DFT results

1. solid Cu(C5H2F7N2)2 (C5H2F7N2 has SMILES N=C(C(F)=C([NH-])C(F)(F)F)C(F)(F)F), P-1 molecular crystal with 4 formula units in the primitive unit cell: rev-vdW-DF2 (remark: this method missed its lab check on differences between like compounds) change in zero-point energy on sublimation -2.4 kJ/mol